First-principles data

At the HSE06 hybrid DFT level, a defect pair of substitutional Hf on the Ga site and substitutional N on the O site in monoclinic gallium oxide (lowest-energy configuration for each charge state) (remark: the pair may not be bound; not checked against measurements) shows a relaxation volume (charge +1, Fermi level at the valence band top) of 10.2 Å³ and a relaxation volume (charge +1, Fermi level at the conduction band bottom) of 17.6 Å³.

According to DD-r2SCAN, a defect pair of substitutional Li on the Be site and a missing Be atom in wurtzite beryllium oxide in P6₃mc (lowest-energy configuration for each charge state) (remark: not checked against measurements) has a relaxation volume (charge 0) of 7.8 Å³, a slope of the formation energy with tensile biaxial strain in the (001) plane (charge 0) of -206 meV/%, a slope of the formation energy with tensile strain under uniaxial stress along [100] (charge 0, minimum over orientations) of -79 meV/% and a slope of the formation energy with tensile strain under uniaxial stress along [100] (charge 0, maximum over orientations) of -76 meV/%.

At the DFT (PBEsol) level, a Mn-vacancy complex in alpha-tungsten (ground-state configuration along the migration path) (remark: this method missed its lab check) shows a relaxation volume of -9.3 Å³.

According to r2SCAN meta-GGA, a defect pair of substitutional Al on the Si site and substitutional C on the N site in β-silicon nitride in P6₃/m (lowest-energy configuration for each charge state) (remark: the pair may not be bound; not checked against measurements) has a relaxation volume (charge -1, Fermi level at the valence band top) of 8.5 Å³ and a relaxation volume (charge -1, Fermi level at the conduction band bottom) of 6.2 Å³.

According to HSE06 hybrid DFT, substitutional Os on the Al site in alpha-alumina (lowest-energy configuration for each charge state) (remark: not checked against measurements) has a relaxation volume (charge -1, Fermi level at the valence band top) of 8.9 Å³, a relaxation volume (charge -1, Fermi level at the conduction band bottom) of 0.7 Å³, a slope of the formation energy with tensile biaxial strain in the (001) plane (charge -1, Fermi level at the valence band top) of -304 meV/% and a slope of the formation energy with tensile strain under uniaxial stress along [100] (charge -1, Fermi level at the valence band top) of -107 meV/%.

At the DD-r2SCAN level, a defect pair of substitutional N on the O site and substitutional Y on the Hf site in baddeleyite-type hafnium oxide (lowest-energy configuration for each charge state) (remark: not checked against measurements) shows a relaxation volume (charge +4, Fermi level at the valence band top) of 16.5 Å³, a relaxation volume (charge +4, Fermi level at the conduction band bottom) of 21.5 Å³, a slope of the formation energy with tensile biaxial strain in the (001) plane (charge +4, Fermi level at the valence band top) of -199 meV/% and a slope of the formation energy with tensile strain under uniaxial stress along [100] (charge +4, Fermi level at the valence band top) of -39 meV/%.

At the HSE06 hybrid DFT level, a defect pair of substitutional N on the As site and substitutional Sn on the Ga site in zincblende gallium arsenide in F4̄3m (lowest-energy configuration for each charge state) shows a relaxation volume (charge 0) of -14.6 Å³, a slope of the formation energy with tensile biaxial strain in the (001) plane (charge 0) of 76 meV/%, a slope of the formation energy with tensile strain under uniaxial stress along [110] (charge 0, minimum over orientations) of 12 meV/% and a slope of the formation energy with tensile strain under uniaxial stress along [110] (charge 0, maximum over orientations) of 62 meV/%.

According to HSE06 hybrid DFT, F on O's site next to Y on Hf's site in HfSiO4 in I41/amd (in its lowest form at each charge) (remark: not checked against measurements) has a relaxation volume (charge 0) of 8.7 Å³, a slope of the formation energy with tensile biaxial strain in the (001) plane (charge 0) of -154 meV/%, a slope of the formation energy with tensile strain under uniaxial stress along [100] (charge 0, minimum over orientations) of -89 meV/% and a slope of the formation energy with tensile strain under uniaxial stress along [100] (charge 0, maximum over orientations) of -57 meV/%.